DFT results

Calculations on the (010) surface of Ba2AgCu (P21/m) (6.9 Å film) with HSE06 yield a density of states within about 0.2 eV of the Fermi level of 0.642 states/eV per atom.